an extra Rh atom in amorphous CaMgSi2O6, charge 0, mean over cells
functional: r2SCAN meta-GGA
remark: a learned potential made the glass
Bader atomic charge of Rh at the migration starting point: -0.04 e
total spin moment at the initial state (IS) of the hop: 1 μ_B
dNN(Rh) in the initial state of migration: 2.05 Å
glass strain energy at the initial minimum of the migration path: 2.54 eV

interstitially incorporated Rh in amorphous Nb2O5, charge state q = 0, lowest-energy site per supercell, averaged over supercells
functional: r2SCAN meta-GGA
remark: a learned potential made the glass; an electronic state is unsure
Bader charge on the Rh atom: 0.49 e
total magnetisation: 1 μ_B

HfC [Fm-3m], Rh migration by the interstitial mechanism
functional: r2SCAN meta-GGA
QTAIM (Bader) net atomic charge of Rh at the saddle point: -0.36 e
m_Rh at the TS: 0 μ_B
V_rel (saddle point): 24.3 Å3
minimum Rh-C distance at the transition state: 1.95 Å
minimum Rh-Hf distance at the transition state: 2.15 Å

interstitially incorporated Rh in amorphous Si2N2O, charge state q = 0, lowest-energy site per supercell, averaged over supercells
functional: r2SCAN meta-GGA
remark: a learned potential made the glass; the guest binds to a flaw of the glass in some cells
Bader charge on the Rh atom: -0.11 e
total magnetisation: 1 μ_B

bare Rh(111) surface, surface Rh atom (bonded to 9 Rh, and to C and Co of the adsorbate; 0.2 Å above the adsorbate-free surface's top heavy atom; one of 2 alike) beside intact adsorbed CoCp2, adsorbate coverage of 1.01 per nm²
functional: r2SCAN on r2SCAN+rVV10 geometries
remark: partly dissociated, with a bond stretched by over 18%; includes a rearrangement of the slab
initial-state Bader charge of Rh (no core hole): 0.00 e
q_Bader(Rh) with the core hole (hole charge included): -0.12 e
ground-state local spin moment of Rh: -0.12 μ_B
site-resolved Rh spin moment after core-hole creation: -0.05 μ_B
highest minus lowest initial-state Rh 3d5/2 core-level shift (CLS) among like atoms: 0.09 eV

added rhodium atom in densified amorphous SiO2, charge: 0, configurational average over supercells
functional: r2SCAN meta-GGA
remark: the glass is a bond-switching model
Q_Bader(Rh) at the saddle point of the migration path: 0.13 e
net spin moment at the transition state of migration: 1 μ_B
closest-atom distance from Rh in the transition-state configuration for migration: 2.27 Å
strain energy of the glass at the transition state of migration: 0.42 eV

hafnium nitride [No. 225], vacancy-assisted rhodium migration, Hf-site substitutional–vacancy pair, vacancy also on the Hf site
functional: r2SCAN meta-GGA
QTAIM (Bader) net atomic charge of Rh at the saddle point: -0.25 e
m_Rh at the TS: 0 μ_B
V_rel (saddle point): 5.7 Å3
minimum Rh-N distance at the transition state: 2.02 Å
minimum Rh-Hf distance at the transition state: 2.60 Å

WN [Pm-3m], Rh on W's site
functional: r2SCAN meta-GGA
Bader charge on Rh: 0.50 e
Rh magnetic moment: 0 μ_B
defect relaxation volume: -0.9 Å3
minimum Rh-N distance: 2.04 Å

interstitially incorporated Rh in amorphous La2O3, charge: 0, configurational average over supercells
functional: r2SCAN meta-GGA
remark: a learned potential made the glass
Bader atomic charge of Rh at the migration starting point: -0.04 e
total spin moment at the initial state (IS) of the hop: 1 μ_B
dNN(Rh) in the initial state of migration: 2.01 Å
glass strain energy at the initial minimum of the migration path: -0.38 eV

gold [No. 225], substitutional rhodium dopant (RhAu)
functional: r2SCAN meta-GGA
Bader charge on Rh: 0.15 e
Rh magnetic moment: 0 μ_B
defect relaxation volume: -3.7 Å3
minimum Rh-Au distance: 2.88 Å

zirconium nitride [No. 225], rhodium-on-zirconium substitution (RhZr)
functional: r2SCAN meta-GGA
Bader charge on Rh: -0.07 e
Rh magnetic moment: 0 μ_B
defect relaxation volume: 2.8 Å3
minimum Rh-N distance: 2.06 Å
minimum Rh-Zr distance: 2.56 Å

niobium [No. 229], vacancy-assisted rhodium migration, Nb-site substitutional–vacancy pair, vacancy also on the Nb site
functional: r2SCAN meta-GGA
QTAIM (Bader) net atomic charge of Rh at the saddle point: -1.23 e
m_Rh at the TS: 0 μ_B
V_rel (saddle point): -11.8 Å3
minimum Rh-Nb distance at the transition state: 2.75 Å

an extra Rh atom in amorphous Ta3N5, charge +1, mean over cells
functional: r2SCAN meta-GGA
remark: a learned potential made the glass
Bader atomic charge of Rh at the migration starting point: 0.48 e
total spin moment at the initial state (IS) of the hop: 0.0 μ_B
dNN(Rh) in the initial state of migration: 2.04 Å
glass strain energy at the initial minimum of the migration path: 1.24 eV